amorphous indium-gallium oxide (1:1 In:Ga), Ga atom (bonded to 5 O; 3.25 Å from the defect) at an O vacancy (charge +2; the missing O was bonded to 3 In; nearest metals In at 2.7 Å, In at 2.7 Å, Ga at 2.8 Å, In at 2.9 Å and In at 3.2 Å)
functional: r2SCAN
remark: not checked against measurements; a learned potential made the glass; without the cell's charged background, about 0.2 eV higher per unit of positive charge; with the core hole its sign may differ
initial-state Ga 1s binding-energy shift (relative to its element's mean in the defect-free film): -0.18 eV
initial-state Ga 1s binding-energy shift (relative to the same atom without the defect): 0.23 eV

amorphous indium-gallium oxide (1:5 In:Ga), Ga atom (bonded to 4 O; 3.15 Å from the defect) at an O vacancy holding one H (charge +1; as H on metal; the missing O was bonded to 4 Ga; nearest metals Ga at 1.9 Å, Ga at 2.1 Å, Ga at 2.5 Å, Ga at 2.7 Å and Ga at 3.0 Å)
functional: r2SCAN
remark: not checked against measurements; a learned potential made the glass; the structure isn't a minimum in HSE06; includes a lasting rearrangement of the glass; without the cell's charged background, about 0.2 eV higher per unit of positive charge; with the core hole its sign may differ
initial-state Ga 1s binding-energy shift (relative to its element's mean in the defect-free film): 0.39 eV
initial-state Ga 1s binding-energy shift (relative to the same atom without the defect): -0.03 eV

amorphous Ga-Zn oxide (Ga:Zn = 5:1), Ga atom (bonded to 4 O; 3.20 Å from the defect) at interstitial H (charge -1; as H on metal; nearest metals Ga at 1.6 Å, Ga at 2.3 Å, Ga at 2.6 Å, Ga at 3.0 Å and Ga at 3.2 Å)
functional: r2SCAN
remark: not checked against measurements; a learned potential made the glass; usually not the lowest form at this charge; without the cell's charged background, about 0.2 eV higher per unit of positive charge; with the core hole its sign may differ
initial-state Ga 1s binding-energy shift (relative to its element's mean in the defect-free film): 0.02 eV
initial-state Ga 1s binding-energy shift (relative to the same atom without the defect): -0.01 eV

amorphous In-Ga-Zn-O (In:Ga:Zn = 1:4:1), Ga atom (bonded to 4 O; 3.89 Å from the defect) at an O vacancy (charge 0; the missing O was bonded to 3 Ga; nearest metals Ga at 1.2 Å, Ga at 1.7 Å, Ga at 3.0 Å, Zn at 3.1 Å and Ga at 3.5 Å)
functional: r2SCAN
remark: not checked against measurements; a learned potential made the glass; with the core hole its sign may differ
initial-state Ga 1s binding-energy shift (relative to its element's mean in the defect-free film): -0.11 eV
initial-state Ga 1s binding-energy shift (relative to the same atom without the defect): -0.08 eV

amorphous In-Ga-Zn oxide (In:Ga:Zn = 1:2:1), Ga atom (bonded to 4 O; 3.77 Å from the defect) at an O vacancy holding one H (charge -1; as H on metal; the missing O was bonded to 2 In and 1 Ga; nearest metals Zn at 1.6 Å, Ga at 1.7 Å, In at 2.3 Å, In at 2.5 Å and In at 3.7 Å)
functional: r2SCAN
remark: not checked against measurements; a learned potential made the glass; metals trap two of the electrons, and in HSE06 such forms are almost never as stable as charge +1; without the cell's charged background, about 0.2 eV higher per unit of positive charge; with the core hole its sign may differ
initial-state Ga 1s binding-energy shift (relative to its element's mean in the defect-free film): -0.16 eV
initial-state Ga 1s binding-energy shift (relative to the same atom without the defect): -0.21 eV

amorphous gallium-zinc oxide (2:1 Ga:Zn), Ga atom (bonded to 4 O; 3.42 Å from the defect) at an O vacancy holding one H (charge +1; as H on metal; the missing O was bonded to 2 Ga and 1 Zn; nearest metals Ga at 2.1 Å, Zn at 2.4 Å, Ga at 2.5 Å, Ga at 2.6 Å and Zn at 3.2 Å)
functional: r2SCAN
remark: not checked against measurements; a learned potential made the glass; without the cell's charged background, about 0.2 eV higher per unit of positive charge; with the core hole its sign may differ
initial-state Ga 1s binding-energy shift (relative to its element's mean in the defect-free film): 0.20 eV
initial-state Ga 1s binding-energy shift (relative to the same atom without the defect): 0.08 eV

amorphous In-Ga oxide (In:Ga = 1:2), Ga atom (bonded to 5 O; to 4 O without the defect; 2.71 Å from the defect) at an O vacancy holding two H (charge +2; as one H on metal and a hydroxyl; the missing O was bonded to 3 Ga; nearest metals Ga at 1.8 Å, Ga at 2.3 Å, Ga at 2.7 Å, Ga at 3.0 Å and Ga at 3.0 Å)
functional: r2SCAN
remark: not checked against measurements; a learned potential made the glass; without the cell's charged background, about 0.2 eV higher per unit of positive charge; with the core hole its sign may differ
initial-state Ga 1s binding-energy shift (relative to its element's mean in the defect-free film): 0.79 eV
initial-state Ga 1s binding-energy shift (relative to the same atom without the defect): 0.36 eV

amorphous In-Ga-Zn oxide (In:Ga:Zn = 2:3:1), Ga atom (bonded to 4 O; 2.38 Å from the defect) at an O vacancy holding one H (charge +1; as H on metal; the missing O was bonded to 1 In, 2 Ga and 1 Zn; nearest metals Ga at 2.0 Å, Zn at 2.1 Å, In at 2.3 Å, Ga at 2.4 Å and Ga at 3.4 Å)
functional: r2SCAN
remark: not checked against measurements; a learned potential made the glass; includes a lasting rearrangement of the glass; without the cell's charged background, about 0.2 eV higher per unit of positive charge; with the core hole its sign may differ
initial-state Ga 1s binding-energy shift (relative to its element's mean in the defect-free film): -0.21 eV
initial-state Ga 1s binding-energy shift (relative to the same atom without the defect): -0.12 eV

amorphous gallium-zinc oxide (1:1 Ga:Zn), Ga atom (bonded to 4 O; 3.80 Å from the defect) at interstitial H (charge -1; as a hydroxyl; nearest metals Zn at 2.3 Å, Zn at 2.4 Å, Ga at 2.6 Å, Zn at 2.9 Å and Ga at 2.9 Å)
functional: r2SCAN
remark: not checked against measurements; a learned potential made the glass; metals trap two of the electrons; includes a lasting rearrangement of the glass; without the cell's charged background, about 0.2 eV higher per unit of positive charge; with the core hole its sign may differ
initial-state Ga 1s binding-energy shift (relative to its element's mean in the defect-free film): -0.03 eV
initial-state Ga 1s binding-energy shift (relative to the same atom without the defect): -0.06 eV

amorphous Ga₂O₃, Ga atom (bonded to 5 O; 2.42 Å from the defect) at interstitial H (charge +1; as a hydroxyl; nearest metals Ga at 2.4 Å, Ga at 2.4 Å, Ga at 2.6 Å, Ga at 2.7 Å and Ga at 3.4 Å)
functional: r2SCAN
remark: not checked against measurements; a learned potential made the glass; without the cell's charged background, about 0.2 eV higher per unit of positive charge; with the core hole its sign may differ
initial-state Ga 1s binding-energy shift (relative to its element's mean in the defect-free film): -0.11 eV
initial-state Ga 1s binding-energy shift (relative to the same atom without the defect): 0.57 eV

amorphous In-Ga oxide (In:Ga = 2:1), Ga atom (with a share of the trapped electrons; neighbours O at 1.90, 1.91, 2.07 and 2.12 Å; nearest metal Ga at 2.60 Å; 1.85 Å from the defect) at an O vacancy holding one H (charge -1; as H on metal; the missing O was bonded to 1 In and 2 Ga; nearest metals Ga at 1.8 Å, Ga at 2.0 Å, In at 2.4 Å, Ga at 2.8 Å and In at 3.1 Å)
functional: r2SCAN
remark: not checked against measurements; a learned potential made the glass; it may ionize in a larger cell; metals trap two of the electrons, and in HSE06 such forms are almost never as stable as charge +1; without the cell's charged background, about 0.2 eV higher per unit of positive charge; with the core hole its sign may differ
initial-state Ga 1s binding-energy shift (relative to its element's mean in the defect-free film): -0.10 eV
initial-state Ga 1s binding-energy shift (relative to the same atom without the defect): -0.23 eV

amorphous In-Ga-Zn-O (In:Ga:Zn = 2:1:3), Ga atom (bonded to 4 O; 3.18 Å from the defect) at an O vacancy (charge 0; the missing O was bonded to 2 In, 1 Ga and 1 Zn; nearest metals In at 2.3 Å, In at 2.4 Å, Zn at 2.5 Å, Ga at 3.0 Å and Zn at 3.2 Å)
functional: r2SCAN
remark: not checked against measurements; a learned potential made the glass; with the core hole its sign may differ
initial-state Ga 1s binding-energy shift (relative to its element's mean in the defect-free film): 0.42 eV
initial-state Ga 1s binding-energy shift (relative to the same atom without the defect): 0.22 eV

amorphous In-Ga-Zn-O (In:Ga:Zn = 4:1:1), Ga atom (bonded to 4 O; 3.31 Å from the defect) at interstitial H (charge +1; as a hydroxyl; nearest metals In at 2.7 Å, Zn at 2.7 Å, Zn at 2.8 Å, In at 2.8 Å and In at 2.9 Å)
functional: r2SCAN
remark: not checked against measurements; a learned potential made the glass; without the cell's charged background, about 0.2 eV higher per unit of positive charge; with the core hole its sign may differ
initial-state Ga 1s binding-energy shift (relative to its element's mean in the defect-free film): -0.28 eV
initial-state Ga 1s binding-energy shift (relative to the same atom without the defect): 0.07 eV

amorphous In-Ga-Zn-O (In:Ga:Zn = 10:1:1), Ga atom (bonded to 4 O and 1 H; to 4 O without the defect; 1.64 Å from the defect) at an O vacancy holding two H (charge 0; as two H on metals; the missing O was bonded to 2 Ga and 1 Zn; nearest metals Ga at 1.6 Å, Ga at 2.1 Å, Zn at 2.1 Å, Ga at 3.2 Å and In at 3.5 Å)
functional: r2SCAN
remark: not checked against measurements; a learned potential made the glass; includes a lasting rearrangement of the glass; with the core hole its sign may differ
initial-state Ga 1s binding-energy shift (relative to its element's mean in the defect-free film): 0.01 eV
initial-state Ga 1s binding-energy shift (relative to the same atom without the defect): 0.29 eV

amorphous InGaZnO4 (cooled at 3 K/ps), Ga atom (bonded to 4 O; 3.88 Å from the defect) at interstitial H (charge +1; as a hydroxyl; nearest metals Ga at 2.2 Å, Zn at 2.4 Å, Zn at 2.4 Å, Zn at 2.5 Å and In at 2.7 Å)
functional: r2SCAN
remark: not checked against measurements; a learned potential made the glass; without the cell's charged background, about 0.2 eV higher per unit of positive charge; with the core hole its sign may differ
initial-state Ga 1s binding-energy shift (relative to its element's mean in the defect-free film): 0.01 eV
initial-state Ga 1s binding-energy shift (relative to the same atom without the defect): 0.04 eV

amorphous In-Ga-Zn oxide (In:Ga:Zn = 3:2:1), Ga atom (bonded to 4 O; 3.27 Å from the defect) at an O vacancy (charge +2; the missing O was bonded to 4 In; nearest metals In at 2.4 Å, In at 2.4 Å, In at 2.6 Å, In at 2.7 Å and Ga at 3.3 Å)
functional: r2SCAN
remark: not checked against measurements; a learned potential made the glass; includes a lasting rearrangement of the glass; without the cell's charged background, about 0.2 eV higher per unit of positive charge; with the core hole its sign may differ
initial-state Ga 1s binding-energy shift (relative to its element's mean in the defect-free film): 0.35 eV
initial-state Ga 1s binding-energy shift (relative to the same atom without the defect): 0.01 eV